Computed values

| Compound | Space group | Case | Functional | Remark | Result | observed |
|---|---|---|---|---|---|---|
| tetragonal MgAl2Se4 | P-42m, #111 | - | evGW0@PBEsol | - | computed largest gap near E_F 3.252 eV; computed HOMO-LUMO gap 3.252 eV | - |
| KH2N | P21212 | neutral N vacancy, 32-atom cell, from the pure elements | PET-OMat-S (machine-learned potential) | doubtful: it relaxed to a cell whose proportions differ from the given one's by over 8% | E_f 1.81 eV | - |
| monoclinic V5Ni | C2/m, #12 | Ta_V (site 1 of 3), 1 out of 20 | GGA-PBEsol | - | substitutional energy 0.23 eV | - |
| Be2Sn2P3Bi | P1 | - | HSE | - | lattice constant a 5.600 Å; b-axis lattice constant 5.601 Å; length of lattice vector c 6.833 Å; crystallographic density D_x 5.267 g/cm³; avg. NN distance r_NN 2.315 Å; Bi–neighbour distance averaged over the 2 closest atoms 2.492 Å | - |
| SrSO2 | Aea2 | - | r²SCAN | - | crystallographic density D_x 3.845 g/cm³; avg. NN distance r_NN 1.851 Å; lattice constant a 6.104 Å; b-axis lattice constant 6.611 Å; length of lattice vector c 6.492 Å; average distance between each S atom and its closest neighbour 1.604 Å | - |
| orthorhombic AgGa2AsSeS | C222_1, #20 | - | r²SCAN | - | longitudinal wave velocity of the polycrystalline aggregate 4.399 km/s; transverse elastic wave velocity in the polycrystal 2.249 km/s; Debye characteristic temperature from elastic data 263.1 K | - |
| cotunnite HfO2 | Pnma | - | mBEEF | - | computed largest gap near E_F 3.908 eV; computed HOMO-LUMO gap 3.908 eV | HfO2 (phase not stated): band gap = 5.8 eV |
| Ni2GaP | - | (010) thin film, roughly 8 angstroms thick, using the ordered phase's crystallographic axes | GGA-PBEsol | - | lattice constant a 5.175 Å; b-axis lattice constant 6.788 Å; avg. NN distance r_NN 2.249 Å; thickness between the outermost atoms 7.960 Å | - |
| triclinic MgBeGe2P3Sb | P1, #1 | - | revPBE0 | - | computed bandgap energy 2.00 eV | - |
| tetragonal HfNb2Al2 | P4/mbm, #127 | Ge_Al, 1 out of 12 | HSE | - | electronic density of states near the Fermi level (within about 0.4 eV) 0.444 states/eV per atom | - |
| orthorhombic Ca2Au3Zn4Sn | C222, #21 | Ni_Au (8-fold site), 1 out of 9 | PET-OMat-S (machine-learned potential) | - | substitutional energy 0.64 eV | - |
| double perovskite Sr2CoNbO6 | Fm-3m, #225 | Va_Sr^0, 40-atom supercell, elemental reference states | mBEEF | doubtful: it includes the strain energy of another functional's geometry | E_f 12.76 eV | - |